[HSE06 hybrid DFT] MgMoN2 (P6_3/mmc), ε_[11-20] = +0.5%, uniaxial: mean electron mass = 0.50 electron masses
[r2SCAN meta-GGA] Sr6AsP2At3 (C2/m), +2% uniaxial strain along [100], other dimensions held (remark: doubtful): mean electron mass = 0.46 electron masses
[DFT-LDA] Cs2HfBr5I (I4mm) (remark: doubtful): mean electron mass = 1.24 electron masses
[r2SCAN meta-GGA] lithium aluminum selenide (LiAlSe2) (R3m): mean electron mass = 0.21 electron masses
[rVV10] Kr (Fm-3m): mean electron mass = 0.43 electron masses [experimental value: Kr (solid, Fm-3m): electron mass = 0.5 m_e (from Wannier series of methyl iodide impurity, impurity absorption spectra)]
[r2SCAN meta-GGA] fluorite calcium fluoride, +3% (110) biaxial strain: mean electron mass = 0.56 electron masses
[HSE06+D3] C30H12O4 (P-1), P = 4 GPa (remark: doubtful): mean electron mass = 2.16 electron masses
[SG4] XeCl2 (I4/mmm) (remark: doubtful): mean electron mass = 1.43 electron masses
[r2SCAN meta-GGA] red lead (Pb3O4) (Pbam), ε_[100] = +0.5%, uniaxial: mean electron mass = 0.54 electron masses
[DFT (PBEsol)] BaTeH6 (C2): mean electron mass = 0.26 electron masses
[HSE06+D3(BJ)] Si2HCl5 (P21/c), at 0.5 GPa: mean electron mass = 1.96 electron masses
[r2SCAN+D3(BJ)-ATM] C4H8N2O2Se (P-1) (remark: doubtful: the cell may not be fully relaxed): mean electron mass = 3.72 electron masses
[HISS] cesium manganese bromide (CsMnBr3) (P6_3/mmc), -1% (0001) biaxial strain (remark: not the ground state): mean electron mass = 0.98 electron masses
[DFT (PBEsol)] Ga3Al5P7As (R3m), +1.5% biaxial strain in the (0001) plane, other dimensions held (remark: doubtful): mean electron mass = 0.37 electron masses
[r2SCAN meta-GGA] PbHfO3 (Ima2), +1.5% shear strain between [001] and [010]: mean electron mass = 0.42 electron masses
[GLLB-SC] neon (Ne) (Fm-3m) (remark: doubtful: the result may owe much to the strain of another method's geometry): mean electron mass = 0.82 electron masses [experimental value: Ne (solid, Fm-3m): electron mass = 0.5 m_e (from Wannier series of methyl iodide impurity, impurity absorption spectra)]
[r2SCAN meta-GGA] KLaZr2O6 (Amm2): mean electron mass = 0.73 electron masses
[GLLB-SC] HfO2 (P42/nmc), +1.6% uniaxial strain along [110]: mean electron mass = 1.00 electron masses
[r2SCAN meta-GGA] ordered AuAlS1.5Te0.5 (C2) (remark: doubtful: two programs disagree under PBEsol): mean electron mass = 0.31 electron masses
[r2SCAN meta-GGA] ordered In0.125Al0.875As0.875P0.125 (Cm) (remark: doubtful): mean electron mass = 0.33 electron masses
[DFT-LDA] TiSi2O6 (C2), +3.6% axial strain along [010] at fixed cross-section (remark: doubtful): mean electron mass = 5.20 electron masses
[HSE06 hybrid DFT] lead iodide (PbI2) (Pnma): mean electron mass = 0.35 electron masses
[DFT (PBEsol)] Sr2ZrSnO6 (Fm-3m): mean electron mass = 0.37 electron masses
[TPSS] CsAuS2 (Cmcm): mean electron mass = 0.75 electron masses